DFT results

Formula & Space group & System & Functional & Lattice constant a [Å] & Unit cell dimension c [Å] & Crystal density [g/cc] & Average nearest-neighbor distance [Å] & Shortest Te–neighbor distance in the first coordination shell [Å] & Maximum distance from Te to its first-shell neighbors [Å] \\
\hline
Zr2SSeTe2 & P3m1 & at 0.5 GPa & r²SCAN+D3(BJ) & 3.841 & 12.70 & 5.614 & 2.713 & 2.901 & 2.911 \\